Calculated properties

monoclinic Sr2GaNbO6 in C2/m, #12 | r2SCAN | density-of-states mass of conduction electrons 4.4 m0 | effective density of states for electrons at T = 300 K 2.3e+20 cm⁻³ | energy offset of the second conduction band from the first 0.00 eV | hole effective mass 1.9 m0 | mdh* 5.3 m0 | effective valence band density of states (300 K) 3e+20 cm⁻³
Ag2Cr2O7 in P-1 | GW (G0W0@r²SCAN) | calculated bandgap 2.5 eV